Computed values

With HISS, we obtain for Fe_Ge in rutile germania in P42/mnm (net spin moment: 3 μB for charge +1, 2 μB for charge 0) (remark: such values missed their lab check) a Franck–Condon shift dFC in charge state +1, from the geometry of charge state 0 of 0.67 eV, a Huang–Rhys S of the final charge state +1 after a vertical transition at the geometry of charge state 0 of 10, an effective phonon energy at charge +1, +1/0 configuration coordinate of 51 meV, a Franck–Condon shift dFC in charge state 0, from the geometry of charge state +1 of 0.70 eV, a Huang–Rhys S of the final charge state 0 after a vertical transition at the geometry of charge state +1 of 11 and an effective phonon energy at charge 0, +1/0 configuration coordinate of 54 meV.
With harmonic transition-state theory on r2SCAN+rVV10//rev-vdW-DF2, we obtain for the reaction Ru(Me-amd)2(CO)2* → Ru(CH3NC(CH3)NCH2)(Me-amd)(CO)2* + H* on Ru(0001) precovered with 7.5 O per nm² (1.59 nm² cell, Me-amd: N,N'-dimethylacetamidinate) (remark: the same calculation in rev-vdW-DF2 missed its lab check on clean surfaces' barriers; may be too fast, as any rise to the separated fragments isn't counted) a log10(k1/s⁻¹), forward step, T = 200 °C of 8.6, a log10(k1/s⁻¹), forward step, T = 300 °C of 9.4, a log10(k1/s⁻¹), forward step, T = 400 °C of 9.9 and a log10 γ (reaction probability per gas-phase collision with the surface, no blocking by the layer, 300 °C) of 0.0.
Calculations on the ligand transfer F* + AlF(CH3)2 → CH3* + AlF2(CH3), which hands CH3 to a top Si atom (originally bonded to 3 O and 1 F) on (101) surface of α-cristobalite SiO2 with 4.9 F/nm² (lateral cell area of 1.63 nm²) with HSE06-D3(BJ)//r2SCAN+rVV10 (remark: r2SCAN+rVV10 missed its lab check on barriers; a higher saddle may lie on the way) yield an intrinsic barrier from the adsorbed state of 0.86 eV, an energy of the transition state relative to the isolated reactants of 0.28 eV, a reverse barrier from an intermediate of 1.60 eV and an overall barrier including desorption (largest rise from any state to a later one) of 0.86 eV.
Calculations on Se_O in rutile stannic oxide in P42/mnm (uncharged defect, selenium relaxed away from the ideal site) with HSE06 (partly with r2SCAN force constants) + T-matrix (remark: not checked against measurements) yield a lowest resonant phonon-scattering frequency, sharp or broad, from the scattering phase shifts of 2.7 THz.
Calculations on the etch step CHF3(g) → CHF2 (on 1 O and 2 Sr) + F (on 4 Sr and 1 Ti), with the surface's Ti-O, Sr-O and Sr-O parted (CHF3 breaking its C-F bond) on pristine tetragonal SrTiO3(001) with SrO termination (lateral cell area of 1.21 nm²) with r2SCAN+rVV10 (remark: not checked against measurements) yield a reaction energy with the separated reactants as the zero of energy of -3.21 eV.
With PBEsol ΔSCF on r2SCAN+rVV10 geometries, we obtain for a Cl atom (bonded to Ta; Cl-Ta 2.23 Å) of intact adsorbed TaCl5 on F/Si(100)-(2×1) (1 ML, one F per dimer atom) (adsorbed at an areal density of 0.85/nm²) (remark: not checked against measurements; less sure, as electrons probably drifted into a level that the hole pulls down) a core-level Cl 2p3/2 binding-energy shift relative to Cl bonded to Ta in gaseous TaCl5, a mean over 5 such atoms of -0.34 eV.
Calculations on Lu on Hf's site next to Sc on Hf's site in monoclinic HfO2 in P21/c (charge -1, spin 1/2, about C1 symmetry, nucleus: O with 3 Hf at 2.04 to 2.19 Å, 2.71 Å from the atom with the most spin) with PBEsol on HSE06 geometries (remark: this charge is never the stable one) yield a ¹⁷O A_iso of -6.96 MHz, an A_dip(¹⁷O) (A∥ = A_iso + 2A_dip) of -11.6 MHz and a net spin within the atom's Voronoi cell of 0.073 electrons.
With PBEsol on rescaled r2SCAN geometries, we obtain for F_i in gold in Fm-3m (F absorbed from F2 gas into its preferred site, coordinated to 4 Au) (remark: not checked against measurements) an energy of solution ΔE_sol (ZPE not included) of 0.44 eV and a zero-point-corrected dissolution energy (zero-point term from r²SCAN) of 0.46 eV.